crystal  symmetry  case  method  remark  result
HfPtSe3Te  -  P substituting for Te (next to 1 Hf and 2 Pt) in a sheet, 25% P  PBEsol  -  separation of the outermost nuclei along the surface normal 3.659 Å; mean distance between the dopant and its 3 nearest neighbours 2.458 Å; relative change in area per atom -2.012 %
Hf2ZrS3Se3  -  neutral Zr-on-Hf antisite (next to 2 S and 4 Se) in a sheet, 27-atom cell  PBE  -  separation of the outermost nuclei along the surface normal 3.265 Å; avg. 1NN radial relaxation around the defect (+ outward, − inward) 0.013 Å; maximum displacement of a host atom from its unrelaxed position 0.016 Å
Sb$_2$Te$_3$  -  Si$_{\mathrm{Sb}}$ center in a sheet, 5.56% Si  PBE  -  separation of the outermost nuclei along the surface normal 7.444 Å; mean distance between the dopant and its 6 nearest neighbours 2.895 Å; relative change in area per atom -1.131 %
SnHfS$_2$Se$_2$  -  neutral Sn$_{\mathrm{S}}$ center in a sheet, 36-atom cell  PBEsol  -  separation of the outermost nuclei along the surface normal 4.260 Å; avg. 1NN radial relaxation around the defect (+ outward, − inward) -0.016 Å; maximum displacement of a host atom from its unrelaxed position 0.923 Å
TaZrS$_4$  -  neutral S$_{\mathrm{Ta}}$ center in a sheet, 36-atom cell  PBEsol  -  separation of the outermost nuclei along the surface normal 3.060 Å; avg. 1NN radial relaxation around the defect (+ outward, − inward) -0.130 Å; maximum displacement of a host atom from its unrelaxed position 0.161 Å
CuSnO$_2$  -  Sb$_{\mathrm{Cu}}$ center in a sheet, 11.1% Sb  LDA  -  separation of the outermost nuclei along the surface normal 2.364 Å; mean distance between the dopant and its 4 nearest neighbours 2.073 Å; relative change in area per atom 0.576 %
MoSe$_2$  -  vanadium-on-Mo substitution in a sheet, 25% V  PBEsol  -  separation of the outermost nuclei along the surface normal 3.371 Å; mean distance between the dopant and its 6 nearest neighbours 2.466 Å; relative change in area per atom -0.049 %
WSSe  -  Bi$_{\mathrm{Se}}$ center in a sheet, 14.3% Bi  r2SCAN  -  separation of the outermost nuclei along the surface normal 3.727 Å; mean distance between the dopant and its 3 nearest neighbours 2.883 Å; relative change in area per atom 0.173 %
GeBiSbTe4  -  neutral V(Te) (next to 3 Bi and 3 Ge) in a sheet, calculated in a cell of 28 atoms  LDA  -  separation of the outermost nuclei along the surface normal 10.94 Å; avg. 1NN radial relaxation around the defect (+ outward, − inward) -0.076 Å; maximum displacement of a host atom from its unrelaxed position 0.208 Å
W$_2$NbTaS$_8$  -  neutral V$_{\mathrm{W}}$ center in a sheet, 36-atom cell  PBE  -  separation of the outermost nuclei along the surface normal 3.433 Å; avg. 1NN radial relaxation around the defect (+ outward, − inward) 0.112 Å; maximum displacement of a host atom from its unrelaxed position 0.249 Å
NbH  -  (001) surface slab, about 8 Å thick, with F for the outermost H  PBEsol  -  separation of the outermost nuclei along the surface normal 8.351 Å; distance from a substituent to the closest unsubstituted atom of the slab 2.571 Å
Co$_2$Fe  -  (0001) surface slab, about 12 Å thick ({111} on the underlying cubic axes), with Pd for the outermost Co  PBE  -  separation of the outermost nuclei along the surface normal 10.68 Å; distance from a substituent to the closest unsubstituted atom of the slab 2.668 Å
ZrHf$_4$S$_{10}$  -  As$_{\mathrm{S}}$ center (site 3 of 3) in a sheet, 5% As  PBEsol  -  separation of the outermost nuclei along the surface normal 3.162 Å; mean distance between the dopant and its 3 nearest neighbours 2.671 Å; relative change in area per atom -0.490 %
BiSrS$_2$F  -  neutral V$_{\mathrm{S}}$ center (5-fold site) in a sheet, 20-atom cell  r2SCAN  -  separation of the outermost nuclei along the surface normal 10.31 Å; maximum displacement of a host atom from its unrelaxed position 0.854 Å
InGaO2  -  Cd substituting for In in a sheet, 11.1% Cd  PBE  -  separation of the outermost nuclei along the surface normal 5.435 Å; mean distance between the dopant and its 3 nearest neighbours 2.122 Å; relative change in area per atom -0.064 %
V$_2$ZrO$_6$H$_2$  P$\bar{3}$m1  2D sheet, 1 layer  PBE+D3(BJ)  -  separation of the outermost nuclei along the surface normal 6.573 Å; unit-cell parameter a 5.776 Å
WSeTe  -  Nb$_{\mathrm{W}}$ center in a sheet, 14.3% Nb  PBE  -  separation of the outermost nuclei along the surface normal 3.510 Å; mean distance between the dopant and its 6 nearest neighbours 2.688 Å; relative change in area per atom 1.390 %
Pt2Se3Te  -  neutral Pt-on-Te antisite in a sheet, 24-atom cell  PBEsol  -  separation of the outermost nuclei along the surface normal 7.487 Å; avg. 1NN radial relaxation around the defect (+ outward, − inward) -0.092 Å; maximum displacement of a host atom from its unrelaxed position 0.188 Å
GaS  -  As$_{\mathrm{S}}$ center in a sheet, under +1.2% of biaxial strain in its plane, 25% As  PBE  -  separation of the outermost nuclei along the surface normal 4.823 Å; mean distance between the dopant and its 3 nearest neighbours 2.455 Å; relative change in area per atom 0.000 %
NaHS  -  (100) film, about 11 Å thick (on the ordered crystal's own axes), with Li for the outermost Na  PBEsol  -  separation of the outermost nuclei along the surface normal 9.147 Å; distance from a substituent to the closest unsubstituted atom of the slab 2.421 Å
NiH  -  (001) film, about 11 Å thick, with V for the outermost Ni  PBEsol  -  separation of the outermost nuclei along the surface normal 10.81 Å; distance from a substituent to the closest unsubstituted atom of the slab 1.963 Å
aluminium chloride  -  neutral vacant Cl site (Va_Cl) in a sheet, calculated in a cell of 32 atoms  r2SCAN  -  separation of the outermost nuclei along the surface normal 2.919 Å; avg. 1NN radial relaxation around the defect (+ outward, − inward) -0.015 Å; maximum displacement of a host atom from its unrelaxed position 0.247 Å
Sb$_2$Se$_2$Te  -  neutral Se$_{\mathrm{Te}}$ center in a sheet, 35-atom cell  LDA  -  separation of the outermost nuclei along the surface normal 6.912 Å; avg. 1NN radial relaxation around the defect (+ outward, − inward) -0.024 Å; maximum displacement of a host atom from its unrelaxed position 0.039 Å
Bi$_3$SbSe$_3$Te$_3$  -  neutral V$_{\mathrm{Te}}$ center (next to 3 Bi) in a sheet, 20-atom cell  PBE  -  separation of the outermost nuclei along the surface normal 7.607 Å; avg. 1NN radial relaxation around the defect (+ outward, − inward) -0.059 Å; maximum displacement of a host atom from its unrelaxed position 0.144 Å
B$_6$C$_3$SeS$_2$  -  neutral Se$_{\mathrm{S}}$ center in a sheet, 36-atom cell  PBEsol  -  separation of the outermost nuclei along the surface normal 2.868 Å; avg. 1NN radial relaxation around the defect (+ outward, − inward) 0.029 Å; maximum displacement of a host atom from its unrelaxed position 0.043 Å
Ga$_8$Se$_5$S$_3$  -  neutral V$_{\mathrm{Ga}}$ center (site 1 of 8) in a sheet, 32-atom cell  PBEsol  -  separation of the outermost nuclei along the surface normal 5.085 Å; avg. 1NN radial relaxation around the defect (+ outward, − inward) -0.313 Å; maximum displacement of a host atom from its unrelaxed position 1.360 Å
Sb$_4$SSe$_2$Te$_3$  -  neutral V$_{\mathrm{Sb}}$ center (next to 2 S, 3 Se and 1 Te) in a sheet, 20-atom cell  PBEsol  -  separation of the outermost nuclei along the surface normal 7.419 Å; avg. 1NN radial relaxation around the defect (+ outward, − inward) 0.119 Å; maximum displacement of a host atom from its unrelaxed position 0.376 Å
SiH  P$\bar{3}$m1  2D sheet, 1 layer  r²SCAN+D3(BJ)  -  separation of the outermost nuclei along the surface normal 3.706 Å; unit-cell parameter a 3.854 Å
Ge2TeSSe2  -  neutral S-on-Ge antisite (next to 2 S and 4 Se) in a sheet, 36-atom cell  PBE  -  separation of the outermost nuclei along the surface normal 3.627 Å; avg. 1NN radial relaxation around the defect (+ outward, − inward) 0.015 Å; maximum displacement of a host atom from its unrelaxed position 0.146 Å
HfSSe  -  neutral Hf vacancy in a sheet, under +2.4% of biaxial strain in its plane, 36-atom cell  PBEsol  -  separation of the outermost nuclei along the surface normal 3.058 Å; avg. 1NN radial relaxation around the defect (+ outward, − inward) 0.170 Å; maximum displacement of a host atom from its unrelaxed position 0.437 Å
SnSSe  -  neutral V$_{\mathrm{Sn}}$ center (next to 4 S and 2 Se) in a sheet, 27-atom cell  PBEsol  -  separation of the outermost nuclei along the surface normal 4.124 Å; avg. 1NN radial relaxation around the defect (+ outward, − inward) 0.349 Å; maximum displacement of a host atom from its unrelaxed position 1.335 Å
Zn  -  (10$\bar{1}$0) surface slab, about 12 Å thick, with Ga for the outermost Zn  PBE  doubtful  separation of the outermost nuclei along the surface normal 9.945 Å